Task: estimate the DFT (PBE) result for the neutral Hᵢ defect in In₂AlN₃ (No. 36) (vs. pure elements, 24 atoms/cell).
Answer: formation energy 1.40 eV

Task: estimate the PET-OMat-S (machine-learned potential) result for the neutral V_Sb defect (site 2 of 2) in GeSb₂Te₄ (GST124) (No. 160) (vs. pure elements, 28 atoms/cell) (remark: doubtful: it includes the strain energy of another functional's geometry).
Answer: formation energy 0.40 eV

Task: estimate the DFT (PBEsol) result for the neutral Oᵢ defect in B-tantala (No. 15) (28-atom supercell, Ta-rich conditions).
Answer: formation energy 5.59 eV

Q: What does DFT (PBEsol) give for a neutral Si vacancy (next to 1 Mo, 5 Si and 4 W) in W2MoSi6 (Fmmm) (27-atom cell, from the pure elements)?
A: The formation energy is 3.08 eV.

Task: estimate the DFT (PBEsol) result for the neutral V_Pt defect in vacancy-ordered double perovskite cesium platinum iodide (vs. pure elements, 36 atoms/cell) (remark: doubtful).
Answer: formation energy 3.32 eV

Q: What does PW91 give for the neutral Sn_Pb defect (site 3 of 3) in Pb₃Sn₂S₄Se (No. 8) (vs. pure elements, 30 atoms/cell)?
A: The formation energy is 0.31 eV.

Task: estimate the DFT (PBEsol) result for the neutral Cᵢ defect in CSi₃ (No. 156) (36-atom supercell, Si-rich conditions).
Answer: formation energy -0.44 eV

Q: What does SCAN give for the neutral W_Mo defect (site 2 of 3) in WMo₃S₈ (No. 25) (vs. pure elements, 24 atoms/cell) (remark: doubtful: it includes the strain energy of another functional's geometry)?
A: The formation energy is 0.30 eV.

Task: estimate the PW91 result for the neutral V_Ge defect (site 4 of 5) in Ge₅Si₃ (No. 1) (32-atom supercell, Si-rich conditions) (remark: doubtful: it includes the strain energy of another functional's geometry).
Answer: formation energy 2.71 eV

Task: estimate the PET-OMat-S (machine-learned potential) result for the neutral Seᵢ defect in Sn₃SSeTe (No. 156) (vs. pure elements, 24 atoms/cell).
Answer: formation energy 1.70 eV

Task: estimate the DFT (PBEsol) result for the neutral Ruᵢ defect in skutterudite LaRu₄P₁₂ (vs. pure elements, 34 atoms/cell).
Answer: formation energy 1.51 eV

Task: estimate the PET-MAD-S 1.6 (machine-learned potential) result for the neutral V_Hf defect in HfTiN₂ (No. 123) (vs. pure elements, 32 atoms/cell).
Answer: formation energy 2.85 eV

Task: estimate the DFT (PBE) result for the neutral V_C defect in Ge₃Si₂C (No. 44) (vs. pure elements, 30 atoms/cell) (remark: doubtful: it includes the strain energy of another functional's geometry).
Answer: formation energy -0.73 eV

Q: What does PET-MAD-S 1.6 (machine-learned potential) give for a neutral Cu vacancy in IrCu (P-6m2) (36-atom cell, Ir-rich)?
A: The formation energy is 1.48 eV.

Q: What does DFT (PBE) give for the neutral I_Br defect in Cs₂IBr (No. 139) (32-atom supercell at -0.8% equibiaxial strain parallel to (001), pure elements as reservoirs) (remark: doubtful: it includes the strain energy of another functional's geometry)?
A: The formation energy is 0.40 eV.

Q: What does DFT (PBEsol) give for the neutral V_Hf defect (site 1 of 2) in Hf₆C₅ (No. 12) (33-atom supercell, C-rich conditions)?
A: The formation energy is 5.85 eV.

Task: estimate the MS2 result for the neutral Cuᵢ defect in wurtzite boron phosphide (No. 186) (36-atom supercell, P-rich conditions) (remark: doubtful: it includes the strain energy of another functional's geometry).
Answer: formation energy 5.28 eV

Q: What does PBE+D3 give for the neutral Mgᵢ defect in SrMg₂Bi₂ (No. 164) (vs. pure elements, 30 atoms/cell) (remark: doubtful: it includes the strain energy of another functional's geometry)?
A: The formation energy is 1.17 eV.

Q: What does DFT (PBE) give for a neutral N vacancy (next to 2 Hf and 4 Ti) in HfTiN (Cmmm) (24-atom cell, from the pure elements) (remark: doubtful: it includes the strain energy of another functional's geometry)?
A: The formation energy is 4.39 eV.

Q: What does PET-MAD-S 1.6 (machine-learned potential) give for the neutral Cl_C defect in GaCCl (No. 164) (vs. pure elements, 24 atoms/cell) (remark: doubtful: it includes the strain energy of another functional's geometry)?
A: The formation energy is 0.95 eV.

Q: What does DFT (PBEsol) give for the neutral V_W defect in a sheet of WS₂ (tungsten disulfide) (36-atom supercell, W-rich conditions) (remark: doubtful: it includes the strain energy of another functional's geometry)?
A: The formation energy is 6.96 eV.

Task: estimate the DFT (PBEsol) result for the neutral Te_Sn defect (6-fold site) in Sn₂Ge₃Se₃Te₂ (No. 8) (vs. pure elements, 30 atoms/cell).
Answer: formation energy 1.62 eV

Task: estimate the SevenNet-l3i5 (machine-learned potential) result for a neutral Ge vacancy (site 2 of 4) in Sn3SiGe4 (P3m1) (32-atom cell, from the pure elements).
Answer: formation energy 1.02 eV

Task: estimate the PET-OMat-S (machine-learned potential) result for the neutral Ta_Nb defect in TaNbCN (No. 160) (vs. pure elements, 28 atoms/cell).
Answer: formation energy -0.07 eV